Compound & Space group & Theory & Wavenumber of the most intense infrared band [1/cm] & Integrated IR intensity (strongest peak) [km/mol] & ΣI_IR [km/mol] & Highest longitudinal-optic (LO) polar mode frequency [1/cm] \\
\hline
ScCrV2O6 & P1 & r2SCAN+U and HSE06 & 479 & 1645 & 10323 & 756 \\
SiBPN4 & R3 & r2SCAN meta-GGA & 1236 & 3274 & 10070 & 1538 \\
cubic potassium manganese fluoride & - & r2SCAN+U and HSE06 & 418 & 580 & 1104 & 505 \\
BiScTe3 & R3m & r2SCAN+rVV10 and r2SCAN & 178 & 1134 & 2048 & 243 \\
zinc succinate & C2 & r2SCAN meta-GGA & 1548 & 1694 & 4310 & 3106 \\
NaMnBi & P4/nmm & r2SCAN+rVV10 and HSE06 & 156 & 110 & 320 & 198 \\
Sr2VO4 & P21/c & r2SCAN+U and HSE06 & 645 & 1098 & 5432 & 836 \\
MgV4O10 & P-1 & r2SCAN+U and HSE06 & 694 & 5071 & 21792 & 1006 \\
Ca2In2S5 & P-3m1 & r2SCAN+rVV10 and r2SCAN & 239 & 1908 & 3228 & 421 \\
BaMn(SO4)2 & P321 & r2SCAN+U and HSE06 & 1113 & 2935 & 7359 & 1216 \\
calcium carbonate & P321 & r2SCAN meta-GGA & 1410 & 2624 & 3790 & 1560 \\
Ru2ZrSi & Fm-3m & r2SCAN meta-GGA & 217 & 4879 & 4886 & 313 \\
InGaAl2O6 & C2/c & r2SCAN meta-GGA & 446 & 1055 & 6519 & 915 \\
lithium holmium tetraphosphate & C2/c & r2SCAN meta-GGA & 1037 & 2845 & 13270 & 1339 \\
SrMnF4 & I41/a & r2SCAN+U and HSE06 & 370 & 476 & 1338 & 476 \\
ScCrS3 & R-3 & r2SCAN and HSE06 & 302 & 1111 & 3552 & 405 \\
spinel Co3Se4 & Fd-3m & r2SCAN and HSE06 & 293 & 92.5 & 291 & 294 \\
antimony trisulfide & P-1 & r2SCAN+rVV10 and r2SCAN & 272 & 581 & 1664 & 351 \\
LaVN3 & P1 & r2SCAN meta-GGA & 647 & 1245 & 8447 & 957 \\
strontium hexafluorosilicate & R-3m & r2SCAN meta-GGA & 708 & 1228 & 2546 & 840 \\
Sr2Sb2O7 & Imma & r2SCAN meta-GGA & 647 & 1121 & 8013 & 753 \\
La4O4SeS2 & Amm2 & r2SCAN meta-GGA & 284 & 2236 & 8183 & 515 \\
Lu3NbO7 & P-1 & r2SCAN meta-GGA & 387 & 1183 & 12944 & 756 \\
NaZnP & P4/nmm & r2SCAN meta-GGA & 206 & 885 & 1105 & 321 \\